Simulation summary

With DFT-r2SCAN, we obtain for cerium at the aluminum position in sapphire (Al2O3) a shortest Ce–O separation, defect charge +1 of 2.06 Å, a Ce displacement from the ideal lattice site, charge state +1 of 0.43 Å, a shortest Ce–O separation, defect charge 0 of 2.12 Å and a Ce displacement from the ideal lattice site, charge state 0 of 0.52 Å.

With DD-RSH-CAM, we obtain for Ce on Zn's site in wurtzite ZnO [P63mc] a shortest Ce–O separation, defect charge +2 of 2.07 Å, a Ce displacement from the ideal lattice site, charge state +2 of 0.10 Å, a shortest Ce–O separation, defect charge +1 of 2.19 Å and a Ce displacement from the ideal lattice site, charge state +1 of 0.04 Å.